Relaxed structures from a DFT study of the Ag vacancy at the 1/2⟨110⟩ edge dislocation in Ag (Fm-3m)

They can include metastable forms and reference structures, such as a clean host or a free molecule. Learned potentials proposed many of the starting structures, and made any amorphous part.

The defect in the dipole's cell (Ag743), relaxed in PBEsol with the first 502 atoms held:
743
Lattice="44.7243 0 0 0.0742 28.0606 2.4825 0 0 9.93" pbc="T T T"
Ag 17.828 1.309 0.727
Ag 14.84 1.382 0.706
Ag 21.371 8.113 0.733
Ag 26.768 0.944 0.816
Ag 29.738 0.881 0.825
Ag 32.713 0.858 0.827
Ag 35.686 0.871 0.828
Ag 38.652 0.923 0.821
Ag 41.619 1.02 0.801
Ag 23.794 1.052 0.793
Ag 20.813 1.187 0.76
Ag 2.205 8.219 0.763
Ag 18.615 8.267 0.823
Ag 4.942 8.344 0.886
Ag 15.89 8.344 0.969
Ag 7.666 8.354 1.034
Ag 10.408 8.318 1.119
Ag 13.159 8.323 1.093
Ag 7.291 3.689 1.427
Ag 10.323 3.689 1.405
Ag 13.361 3.683 1.412
Ag 16.388 3.652 1.448
Ag 22.384 3.413 1.539
Ag 1.283 3.509 1.516
Ag 19.396 3.549 1.497
Ag 4.277 3.631 1.471
Ag 28.517 10.221 1.529
Ag 31.339 10.193 1.513
Ag 34.165 10.188 1.512
Ag 36.99 10.206 1.524
Ag 39.812 10.262 1.542
Ag 28.304 3.215 1.581
Ag 31.247 3.175 1.585
Ag 34.188 3.17 1.587
Ag 37.128 3.201 1.586
Ag 25.353 3.294 1.567
Ag 40.073 3.27 1.574
Ag 43.03 3.377 1.551
Ag 25.702 10.288 1.553
Ag 22.903 10.407 1.585
Ag 42.62 10.367 1.566
Ag 20.121 10.562 1.635
Ag 39.712 17.345 1.584
Ag 25.831 17.373 1.585
Ag 17.342 10.686 1.708
Ag 23.053 17.515 1.652
Ag 20.268 17.665 1.696
Ag 17.464 17.769 1.726
Ag 14.562 10.723 1.789
Ag 8.808 5.973 2.09
Ag 11.844 5.965 2.076
Ag 14.892 5.957 2.115
Ag 32.773 19.72 2.148
Ag 17.975 5.896 2.209
Ag 5.738 5.956 2.161
Ag 30.025 19.703 2.204
Ag 35.52 19.691 2.205
Ag 41.464 5.625 2.344
Ag 23.972 5.651 2.331
Ag 44.409 5.737 2.311
Ag 21.005 5.773 2.288
Ag 2.676 5.865 2.253
Ag 32.761 12.556 2.338
Ag 27.299 19.698 2.344
Ag 38.246 19.675 2.345
Ag 29.819 5.511 2.363
Ag 32.726 5.492 2.366
Ag 35.631 5.503 2.367
Ag 38.542 5.545 2.361
Ag 26.904 5.562 2.354
Ag 27.154 12.611 2.386
Ag 29.958 12.569 2.353
Ag 35.565 12.558 2.35
Ag 38.371 12.588 2.378
Ag 24.356 12.707 2.422
Ag 41.173 12.672 2.41
Ag 21.567 12.853 2.458
Ag 18.78 12.996 2.5
Ag 24.57 19.807 2.48
Ag 40.269 26.726 2.541
Ag 25.29 26.754 2.535
Ag 22.306 26.885 2.501
Ag 19.326 27.015 2.471
Ag 16.354 27.112 2.452
Ag 15.985 13.076 2.55
Ag 21.801 19.961 2.551
Ag 18.983 20.08 2.573
Ag 31.277 26.631 2.572
Ag 34.289 26.625 2.573
Ag 37.287 26.649 2.564
Ag 28.276 26.666 2.561
Ag 19.32 1.252 3.226
Ag 13.339 1.399 3.183
Ag 16.335 1.353 3.197
Ag 31.307 7.837 3.17
Ag 34.17 7.833 3.171
Ag 25.595 7.933 3.179
Ag 28.447 7.867 3.174
Ag 37.033 7.854 3.174
Ag 39.893 7.911 3.177
Ag 22.768 8.042 3.195
Ag 42.737 8.008 3.181
Ag 0.821 8.142 3.21
Ag 28.582 14.949 3.192
Ag 31.373 14.935 3.154
Ag 34.161 14.929 3.153
Ag 36.953 14.933 3.188
Ag 25.787 15.014 3.243
Ag 39.749 14.986 3.238
Ag 28.253 0.907 3.305
Ag 31.225 0.865 3.309
Ag 34.2 0.86 3.31
Ag 37.169 0.891 3.308
Ag 25.282 0.993 3.289
Ag 40.134 0.966 3.295
Ag 22.304 1.118 3.26
Ag 43.105 1.082 3.269
Ag 19.987 8.192 3.252
Ag 3.578 8.291 3.299
Ag 22.998 15.146 3.287
Ag 20.211 15.298 3.324
Ag 17.251 8.322 3.375
Ag 6.304 8.363 3.445
Ag 17.415 15.407 3.36
Ag 20.63 22.358 3.43
Ag 17.692 22.455 3.404
Ag 14.527 8.338 3.522
Ag 23.609 22.231 3.481
Ag 9.034 8.334 3.572
Ag 11.785 8.315 3.603
Ag 26.657 22.117 3.568
Ag 38.895 22.092 3.571
Ag 29.737 22.073 3.653
Ag 32.779 22.068 3.678
Ag 35.819 22.06 3.653
Ag 5.781 3.67 3.93
Ag 8.806 3.692 3.894
Ag 11.843 3.686 3.887
Ag 14.876 3.675 3.91
Ag 32.771 17.316 3.92
Ag 35.542 17.3 3.949
Ag 23.871 3.349 4.037
Ag 41.549 3.32 4.047
Ag 44.516 3.442 4.017
Ag 20.892 3.481 4.002
Ag 2.778 3.575 3.977
Ag 17.894 3.609 3.955
Ag 27.108 10.249 4.022
Ag 29.928 10.204 4.002
Ag 32.752 10.188 3.993
Ag 35.578 10.193 3.999
Ag 38.402 10.228 4.015
Ag 24.3 10.341 4.05
Ag 41.218 10.309 4.035
Ag 27.222 17.332 4.026
Ag 30.001 17.311 3.951
Ag 38.321 17.31 4.025
Ag 26.83 3.249 4.058
Ag 29.776 3.19 4.066
Ag 32.718 3.168 4.068
Ag 35.658 3.181 4.069
Ag 38.599 3.23 4.064
Ag 44.016 10.436 4.065
Ag 21.511 10.482 4.09
Ag 24.442 17.438 4.104
Ag 18.733 10.634 4.151
Ag 15.952 10.715 4.233
Ag 21.663 17.594 4.159
Ag 18.868 17.723 4.195
Ag 22.225 24.591 4.223
Ag 19.252 24.716 4.192
Ag 13.175 10.72 4.3
Ag 31.262 24.349 4.346
Ag 34.299 24.343 4.347
Ag 28.23 24.369 4.316
Ag 37.328 24.352 4.319
Ag 25.218 24.456 4.268
Ag 16.433 5.937 4.64
Ag 7.278 5.972 4.6
Ag 10.327 5.968 4.559
Ag 13.363 5.963 4.571
Ag 31.397 19.716 4.645
Ag 34.149 19.71 4.645
Ag 19.499 5.839 4.736
Ag 4.199 5.92 4.693
Ag 28.363 5.532 4.842
Ag 31.273 5.498 4.847
Ag 34.178 5.494 4.849
Ag 37.086 5.52 4.848
Ag 25.441 5.602 4.827
Ag 40.001 5.581 4.837
Ag 22.495 5.708 4.795
Ag 42.932 5.678 4.812
Ag 1.173 5.801 4.769
Ag 31.359 12.56 4.825
Ag 34.163 12.555 4.823
Ag 36.968 12.568 4.845
Ag 28.661 19.69 4.751
Ag 36.885 19.673 4.752
Ag 28.556 12.584 4.85
Ag 39.773 12.623 4.877
Ag 25.754 12.651 4.886
Ag 22.96 12.776 4.922
Ag 25.937 19.738 4.901
Ag 17.839 27.069 4.942
Ag 20.174 12.93 4.96
Ag 17.383 13.045 5.007
Ag 23.192 19.886 5.006
Ag 20.397 20.026 5.048
Ag 26.782 26.703 5.033
Ag 38.779 26.68 5.037
Ag 23.798 26.817 5.001
Ag 20.815 26.952 4.968
Ag 29.774 26.643 5.051
Ag 32.783 26.625 5.056
Ag 35.791 26.632 5.053
Ag 32.767 14.932 5.63
Ag 35.556 14.927 5.65
Ag 20.813 1.187 5.725
Ag 17.828 1.309 5.692
Ag 14.84 1.382 5.671
Ag 29.877 7.848 5.654
Ag 32.739 7.832 5.652
Ag 35.602 7.84 5.655
Ag 27.019 7.895 5.659
Ag 38.464 7.878 5.658
Ag 24.177 7.982 5.667
Ag 41.318 7.954 5.66
Ag 21.371 8.113 5.698
Ag 44.147 8.07 5.673
Ag 2.206 8.219 5.728
Ag 29.979 14.938 5.652
Ag 38.352 14.95 5.695
Ag 27.184 14.973 5.7
Ag 24.391 15.073 5.749
Ag 26.768 0.944 5.781
Ag 29.738 0.881 5.79
Ag 32.713 0.858 5.792
Ag 35.686 0.87 5.793
Ag 38.651 0.923 5.786
Ag 41.619 1.02 5.766
Ag 23.794 1.052 5.758
Ag 18.615 8.267 5.788
Ag 21.605 15.224 5.789
Ag 18.814 15.36 5.824
Ag 4.942 8.344 5.851
Ag 15.89 8.344 5.934
Ag 22.113 22.297 5.934
Ag 19.157 22.411 5.897
Ag 7.666 8.354 5.999
Ag 25.123 22.168 6.002
Ag 10.408 8.318 6.084
Ag 13.159 8.323 6.058
Ag 28.201 22.086 6.099
Ag 37.353 22.067 6.1
Ag 31.261 22.07 6.155
Ag 34.295 22.064 6.155
Ag 4.277 3.631 6.436
Ag 7.291 3.689 6.392
Ag 10.324 3.689 6.37
Ag 13.361 3.683 6.378
Ag 16.388 3.652 6.413
Ag 31.386 17.315 6.411
Ag 34.156 17.31 6.41
Ag 28.304 3.215 6.546
Ag 25.353 3.294 6.532
Ag 40.073 3.27 6.54
Ag 22.384 3.413 6.504
Ag 43.03 3.377 6.516
Ag 1.283 3.509 6.481
Ag 19.396 3.549 6.462
Ag 28.517 10.221 6.494
Ag 31.34 10.193 6.478
Ag 34.165 10.188 6.477
Ag 36.99 10.206 6.489
Ag 25.702 10.289 6.518
Ag 39.812 10.262 6.507
Ag 42.62 10.367 6.531
Ag 28.612 17.314 6.467
Ag 36.931 17.296 6.466
Ag 39.712 17.345 6.549
Ag 25.831 17.373 6.55
Ag 31.247 3.175 6.55
Ag 34.188 3.17 6.552
Ag 37.128 3.201 6.55
Ag 22.903 10.407 6.55
Ag 20.121 10.562 6.6
Ag 23.053 17.515 6.617
Ag 17.343 10.687 6.673
Ag 20.268 17.665 6.661
Ag 17.464 17.769 6.691
Ag 23.719 24.522 6.727
Ag 20.736 24.657 6.689
Ag 17.773 24.765 6.664
Ag 14.563 10.723 6.754
Ag 32.781 24.347 6.833
Ag 35.816 24.342 6.819
Ag 26.722 24.403 6.775
Ag 29.744 24.354 6.817
Ag 38.835 24.379 6.779
Ag 11.843 5.965 7.041
Ag 5.738 5.956 7.126
Ag 8.807 5.973 7.055
Ag 14.893 5.957 7.08
Ag 32.773 19.72 7.113
Ag 2.676 5.865 7.218
Ag 17.974 5.896 7.174
Ag 30.026 19.703 7.169
Ag 35.52 19.691 7.17
Ag 29.819 5.511 7.328
Ag 32.726 5.492 7.331
Ag 35.631 5.503 7.332
Ag 38.542 5.546 7.326
Ag 26.904 5.562 7.319
Ag 41.464 5.625 7.309
Ag 23.972 5.651 7.296
Ag 44.409 5.737 7.276
Ag 21.005 5.773 7.252
Ag 29.958 12.569 7.318
Ag 32.761 12.556 7.303
Ag 35.565 12.558 7.314
Ag 38.371 12.589 7.343
Ag 27.299 19.698 7.309
Ag 38.246 19.675 7.31
Ag 27.154 12.611 7.351
Ag 24.356 12.707 7.386
Ag 41.173 12.673 7.375
Ag 21.567 12.853 7.423
Ag 24.57 19.807 7.445
Ag 19.326 27.015 7.436
Ag 16.354 27.112 7.416
Ag 18.78 12.996 7.465
Ag 15.985 13.076 7.515
Ag 21.801 19.961 7.516
Ag 18.983 20.08 7.538
Ag 31.277 26.631 7.537
Ag 34.289 26.625 7.538
Ag 37.287 26.649 7.529
Ag 28.276 26.666 7.526
Ag 40.269 26.726 7.506
Ag 25.29 26.754 7.5
Ag 22.306 26.885 7.466
Ag 13.339 1.398 8.148
Ag 31.307 7.837 8.135
Ag 34.17 7.833 8.136
Ag 25.595 7.933 8.144
Ag 28.447 7.867 8.139
Ag 37.033 7.854 8.139
Ag 39.893 7.911 8.141
Ag 42.737 8.008 8.146
Ag 31.374 14.934 8.119
Ag 34.161 14.929 8.118
Ag 22.304 1.118 8.225
Ag 43.105 1.082 8.234
Ag 19.32 1.252 8.191
Ag 16.335 1.353 8.162
Ag 22.768 8.043 8.16
Ag 0.821 8.142 8.175
Ag 19.987 8.192 8.217
Ag 28.582 14.949 8.157
Ag 36.954 14.932 8.153
Ag 25.787 15.014 8.208
Ag 39.749 14.986 8.203
Ag 28.253 0.907 8.27
Ag 31.225 0.865 8.274
Ag 34.2 0.86 8.275
Ag 37.169 0.891 8.273
Ag 25.282 0.993 8.254
Ag 40.134 0.966 8.26
Ag 3.578 8.291 8.264
Ag 17.251 8.322 8.34
Ag 22.998 15.146 8.252
Ag 20.211 15.298 8.289
Ag 17.414 15.407 8.325
Ag 6.304 8.363 8.41
Ag 23.609 22.231 8.445
Ag 20.63 22.358 8.395
Ag 17.692 22.455 8.369
Ag 9.034 8.333 8.537
Ag 14.527 8.338 8.487
Ag 26.657 22.117 8.533
Ag 38.895 22.092 8.536
Ag 11.785 8.315 8.568
Ag 29.736 22.073 8.618
Ag 32.778 22.068 8.644
Ag 35.819 22.06 8.618
Ag 2.778 3.575 8.942
Ag 17.894 3.609 8.92
Ag 5.782 3.67 8.895
Ag 8.805 3.692 8.86
Ag 11.843 3.686 8.852
Ag 14.877 3.675 8.874
Ag 30 17.311 8.915
Ag 32.771 17.316 8.884
Ag 35.542 17.3 8.913
Ag 26.83 3.249 9.023
Ag 29.776 3.19 9.031
Ag 32.718 3.168 9.033
Ag 35.658 3.181 9.034
Ag 38.599 3.23 9.029
Ag 23.871 3.349 9.002
Ag 41.55 3.319 9.012
Ag 44.516 3.442 8.982
Ag 20.893 3.481 8.967
Ag 27.108 10.249 8.987
Ag 29.928 10.204 8.967
Ag 32.752 10.188 8.958
Ag 35.578 10.193 8.964
Ag 38.402 10.228 8.98
Ag 24.3 10.341 9.015
Ag 41.218 10.309 9
Ag 44.016 10.436 9.03
Ag 27.222 17.332 8.99
Ag 38.321 17.309 8.989
Ag 21.51 10.483 9.055
Ag 18.732 10.634 9.116
Ag 24.442 17.438 9.068
Ag 21.663 17.594 9.123
Ag 15.952 10.715 9.198
Ag 18.868 17.723 9.159
Ag 25.218 24.456 9.233
Ag 22.225 24.591 9.188
Ag 19.252 24.716 9.157
Ag 13.175 10.721 9.265
Ag 31.262 24.349 9.311
Ag 34.3 24.343 9.312
Ag 28.231 24.369 9.281
Ag 37.328 24.352 9.284
Ag 10.328 5.968 9.524
Ag 13.363 5.963 9.535
Ag 16.434 5.937 9.606
Ag 7.278 5.973 9.566
Ag 31.397 19.716 9.609
Ag 34.149 19.71 9.609
Ag 1.173 5.801 9.734
Ag 19.5 5.839 9.701
Ag 4.199 5.92 9.658
Ag 28.661 19.69 9.715
Ag 36.885 19.673 9.716
Ag 28.363 5.532 9.807
Ag 31.273 5.498 9.812
Ag 34.178 5.494 9.814
Ag 37.086 5.52 9.813
Ag 25.441 5.602 9.792
Ag 40.001 5.581 9.802
Ag 22.495 5.708 9.76
Ag 42.932 5.678 9.777
Ag 28.556 12.584 9.816
Ag 31.36 12.56 9.79
Ag 34.163 12.555 9.788
Ag 36.968 12.568 9.81
Ag 39.773 12.623 9.842
Ag 25.754 12.651 9.851
Ag 22.961 12.776 9.887
Ag 20.174 12.93 9.925
Ag 25.937 19.739 9.865
Ag 20.815 26.952 9.932
Ag 17.839 27.069 9.906
Ag 17.383 13.045 9.972
Ag 23.192 19.886 9.97
Ag 20.397 20.026 10.012
Ag 29.774 26.643 10.015
Ag 32.783 26.625 10.02
Ag 35.791 26.632 10.017
Ag 26.782 26.703 9.997
Ag 38.779 26.68 10.001
Ag 23.798 26.817 9.965
Ag 29.877 7.848 10.619
Ag 32.739 7.832 10.617
Ag 35.602 7.84 10.62
Ag 27.019 7.895 10.624
Ag 38.464 7.878 10.623
Ag 24.177 7.982 10.632
Ag 41.318 7.954 10.625
Ag 44.147 8.07 10.638
Ag 29.979 14.938 10.616
Ag 32.767 14.932 10.595
Ag 35.557 14.928 10.613
Ag 38.352 14.95 10.66
Ag 27.184 14.973 10.664
Ag 24.391 15.073 10.713
Ag 21.605 15.224 10.753
Ag 18.814 15.36 10.788
Ag 22.113 22.297 10.898
Ag 19.158 22.411 10.861
Ag 25.123 22.168 10.966
Ag 28.2 22.085 11.064
Ag 31.261 22.07 11.119
Ag 34.295 22.064 11.119
Ag 37.354 22.067 11.065
Ag 28.612 17.314 11.432
Ag 31.387 17.315 11.375
Ag 34.156 17.31 11.374
Ag 36.93 17.296 11.43
Ag 17.773 24.765 11.628
Ag 26.722 24.403 11.739
Ag 38.835 24.379 11.743
Ag 23.719 24.522 11.691
Ag 20.736 24.657 11.653
Ag 32.781 24.346 11.797
Ag 35.816 24.342 11.783
Ag 29.744 24.354 11.781
Ag 2.853 1.276 0.74
Ag 5.832 1.368 0.715
Ag 8.822 1.404 0.701
Ag 11.833 1.406 0.698
Ag 44.595 1.148 0.772
Ag 0.684 10.512 1.604
Ag 3.463 10.662 1.665
Ag 6.243 10.738 1.745
Ag 42.492 17.479 1.653
Ag 0.555 17.629 1.699
Ag 3.361 17.755 1.716
Ag 8.99 17.849 1.749
Ag 14.645 17.824 1.749
Ag 6.172 17.853 1.713
Ag 9.019 10.732 1.814
Ag 11.79 10.718 1.831
Ag 11.818 17.842 1.762
Ag 43.965 12.809 2.443
Ag 7.435 27.145 2.45
Ag 10.405 27.172 2.445
Ag 13.38 27.16 2.445
Ag 2.026 12.959 2.479
Ag 4.818 13.075 2.521
Ag 40.981 19.774 2.481
Ag 4.71 20.14 2.549
Ag 43.252 26.846 2.508
Ag 1.505 26.979 2.48
Ag 4.476 27.081 2.46
Ag 7.613 13.112 2.57
Ag 10.405 13.104 2.603
Ag 13.192 13.099 2.594
Ag 43.755 19.924 2.554
Ag 1.857 20.05 2.567
Ag 7.531 20.185 2.557
Ag 10.397 20.199 2.577
Ag 13.265 20.191 2.584
Ag 16.131 20.155 2.579
Ag 1.36 1.216 3.239
Ag 4.341 1.329 3.211
Ag 7.325 1.393 3.191
Ag 10.328 1.409 3.182
Ag 42.54 15.108 3.282
Ag 0.602 15.259 3.319
Ag 3.394 15.387 3.345
Ag 6.198 15.462 3.372
Ag 9.005 15.479 3.404
Ag 11.808 15.477 3.415
Ag 14.611 15.46 3.395
Ag 0.206 22.322 3.431
Ag 3.149 22.424 3.405
Ag 6.053 22.494 3.397
Ag 8.945 22.527 3.387
Ag 11.856 22.536 3.385
Ag 14.769 22.513 3.39
Ag 41.947 22.196 3.482
Ag 2.073 10.59 4.114
Ag 41.103 17.405 4.104
Ag 4.852 10.711 4.186
Ag 43.884 17.557 4.162
Ag 1.954 17.695 4.195
Ag 4.765 17.796 4.198
Ag 7.58 17.84 4.217
Ag 10.405 17.846 4.243
Ag 13.231 17.838 4.24
Ag 16.055 17.802 4.221
Ag 43.333 24.553 4.228
Ag 1.581 24.68 4.197
Ag 4.532 24.779 4.188
Ag 7.47 24.839 4.181
Ag 16.295 24.803 4.173
Ag 10.406 24.861 4.167
Ag 13.348 24.85 4.167
Ag 7.633 10.74 4.267
Ag 10.405 10.721 4.313
Ag 40.34 24.425 4.271
Ag 42.571 12.736 4.909
Ag 0.634 12.887 4.944
Ag 39.612 19.71 4.901
Ag 5.955 27.126 4.937
Ag 14.867 27.141 4.928
Ag 8.922 27.169 4.93
Ag 11.893 27.171 4.927
Ag 3.421 13.023 4.982
Ag 6.216 13.096 5.029
Ag 42.36 19.85 5.008
Ag 41.761 26.782 5.006
Ag 44.741 26.914 4.976
Ag 2.989 27.039 4.952
Ag 9.009 13.107 5.074
Ag 11.797 13.103 5.087
Ag 14.587 13.093 5.058
Ag 0.435 19.993 5.05
Ag 3.268 20.101 5.058
Ag 17.559 20.123 5.059
Ag 6.118 20.169 5.061
Ag 8.974 20.198 5.066
Ag 11.832 20.201 5.067
Ag 14.7 20.178 5.064
Ag 44.595 1.149 5.737
Ag 2.852 1.276 5.707
Ag 5.831 1.367 5.681
Ag 8.823 1.404 5.668
Ag 11.834 1.407 5.665
Ag 41.148 15.04 5.744
Ag 43.935 15.185 5.785
Ag 2 15.332 5.817
Ag 4.797 15.435 5.838
Ag 16.012 15.44 5.861
Ag 7.6 15.478 5.869
Ag 10.403 15.482 5.897
Ag 13.207 15.473 5.891
Ag 43.442 22.261 5.937
Ag 1.674 22.38 5.9
Ag 4.599 22.466 5.896
Ag 7.502 22.518 5.889
Ag 10.407 22.541 5.87
Ag 13.315 22.53 5.87
Ag 16.229 22.489 5.877
Ag 40.43 22.137 6.004
Ag 0.684 10.513 6.569
Ag 3.463 10.661 6.631
Ag 42.495 17.48 6.619
Ag 6.243 10.737 6.712
Ag 0.558 17.633 6.665
Ag 3.364 17.756 6.687
Ag 6.171 17.827 6.701
Ag 11.814 17.847 6.728
Ag 14.642 17.825 6.715
Ag 8.985 17.852 6.722
Ag 41.837 24.487 6.731
Ag 0.094 24.621 6.694
Ag 3.053 24.737 6.674
Ag 6.001 24.815 6.663
Ag 14.823 24.833 6.652
Ag 8.943 24.858 6.657
Ag 11.881 24.863 6.65
Ag 9.019 10.732 6.78
Ag 11.79 10.718 6.796
Ag 43.965 12.81 7.408
Ag 2.027 12.961 7.445
Ag 40.981 19.774 7.446
Ag 1.502 26.981 7.446
Ag 4.472 27.083 7.427
Ag 7.437 27.147 7.417
Ag 10.408 27.175 7.412
Ag 13.383 27.162 7.41
Ag 4.819 13.076 7.487
Ag 7.612 13.114 7.537
Ag 43.755 19.926 7.519
Ag 1.854 20.055 7.546
Ag 13.265 20.194 7.548
Ag 16.131 20.155 7.544
Ag 43.25 26.848 7.474
Ag 10.403 13.105 7.568
Ag 13.191 13.101 7.559
Ag 4.706 20.141 7.565
Ag 7.527 20.188 7.574
Ag 10.395 20.205 7.556
Ag 10.325 1.407 8.146
Ag 1.363 1.213 8.203
Ag 4.342 1.327 8.175
Ag 7.324 1.39 8.154
Ag 42.542 15.109 8.247
Ag 0.606 15.263 8.284
Ag 3.398 15.392 8.31
Ag 6.198 15.475 8.341
Ag 9.002 15.483 8.369
Ag 11.805 15.48 8.38
Ag 14.61 15.461 8.36
Ag 41.943 22.197 8.448
Ag 0.201 22.325 8.398
Ag 3.143 22.425 8.379
Ag 6.05 22.471 8.384
Ag 8.95 22.529 8.361
Ag 11.861 22.541 8.352
Ag 14.772 22.514 8.356
Ag 2.075 10.592 9.079
Ag 41.105 17.405 9.069
Ag 43.889 17.559 9.128
Ag 4.533 24.769 9.149
Ag 7.468 24.825 9.142
Ag 16.297 24.804 9.139
Ag 10.41 24.862 9.135
Ag 13.352 24.853 9.133
Ag 4.853 10.714 9.152
Ag 7.632 10.743 9.232
Ag 1.964 17.703 9.16
Ag 4.779 17.824 9.182
Ag 13.227 17.839 9.205
Ag 16.053 17.802 9.185
Ag 7.569 17.862 9.198
Ag 10.397 17.853 9.208
Ag 40.338 24.426 9.237
Ag 43.329 24.555 9.194
Ag 1.577 24.682 9.164
Ag 10.404 10.723 9.278
Ag 42.57 12.736 9.873
Ag 0.633 12.886 9.908
Ag 3.422 13.029 9.947
Ag 39.612 19.71 9.866
Ag 44.74 26.915 9.941
Ag 2.992 27.033 9.916
Ag 5.955 27.117 9.901
Ag 14.869 27.142 9.894
Ag 8.918 27.16 9.895
Ag 11.895 27.172 9.893
Ag 6.216 13.107 9.995
Ag 9.008 13.114 10.039
Ag 14.588 13.092 10.022
Ag 42.36 19.851 9.974
Ag 0.436 19.994 10.016
Ag 3.307 20.102 10.023
Ag 17.559 20.123 10.024
Ag 8.936 20.195 10.03
Ag 11.835 20.2 10.032
Ag 14.7 20.178 10.029
Ag 41.759 26.783 9.973
Ag 11.798 13.102 10.051
Ag 41.147 15.039 10.708
Ag 43.933 15.183 10.749
Ag 1.998 15.331 10.78
Ag 4.798 15.447 10.806
Ag 16.013 15.44 10.825
Ag 7.6 15.489 10.837
Ag 4.613 22.448 10.843
Ag 7.478 22.482 10.83
Ag 10.395 22.533 10.834
Ag 13.311 22.529 10.835
Ag 16.228 22.489 10.843
Ag 10.406 15.481 10.861
Ag 13.21 15.471 10.855
Ag 43.447 22.261 10.901
Ag 1.685 22.376 10.864
Ag 40.432 22.137 10.97
Ag 3.058 24.735 11.638
Ag 6.003 24.802 11.625
Ag 8.935 24.849 11.619
Ag 14.821 24.832 11.617
Ag 11.875 24.858 11.614
Ag 41.838 24.487 11.696
Ag 0.099 24.619 11.658
